First-principles data

Task: estimate the harmonic transition-state theory on r2SCAN+rVV10//rev-vdW-DF2 result for the reaction Ru(dmbd)(CO)3* + O* → Ru(dmbd)(CO)2* + CO2* on Ru(0001) precovered with 5.0 O per nm² (1.59 nm² cell, dmbd: 2,3-dimethylbutadiene) (remark: the same calculation in rev-vdW-DF2 missed its lab check on clean surfaces' barriers; only an estimate, as no saddle converged; may be too fast, as any rise to the separated fragments isn't counted).
Answer: log10 of the forward rate constant in s⁻¹ at 200 °C, per site at unit coverages -7.7, log10 of the forward rate constant in s⁻¹ at 300 °C, per site at unit coverages -3.9 and log10 of the forward rate constant in s⁻¹ at 400 °C, per site at unit coverages -1.2

Task: estimate the PBEsol result for wurtzite AlN doped with 29.2% Sc on the cation sites (0 GPa, Al34Sc14N48 quasirandom supercell, single configuration, one polar domain).
Answer: second-order elastic constant C11 305 GPa, second-order elastic constant C12 146 GPa, second-order elastic constant C13 130 GPa, second-order elastic constant C33 210 GPa and second-order elastic constant C44 97 GPa

Task: estimate the r2SCAN+rVV10 result for a polar o-phase (Pca21) ZrO2 (111) film with 3 layers of metal ions and vacuum on both sides (polar c axis, 4 O replaced with F (2 F per O) on each face of a 46 Å² surface cell) (remark: not checked against measurements; it may have no barrier to the lower form; only metastable).
Answer: ECN of cation layer 1 from the P+ surface 6.4, ECN of cation layer 2 from the P+ surface 6.4 and ECN of cation layer 3 from the P+ surface 6.4

Q: What does r2SCAN give for the 24 Zn atoms in glassy InGaZnO4 (quenched sample no. 1, free of defects) (remark: such values missed their lab check; a learned potential made the glass)?
A: The absolute zinc-67 quadrupolar coupling C_Q averaged over all zinc atoms is 22.4 MHz, the magnitude of the ⁶⁷Zn quadrupole coupling constant C_Q averaged over the 17 atoms with 4 O nearest neighbors is 22.0 MHz and the magnitude of the ⁶⁷Zn quadrupole coupling constant C_Q averaged over the 6 atoms with 5 O nearest neighbors is 18.7 MHz.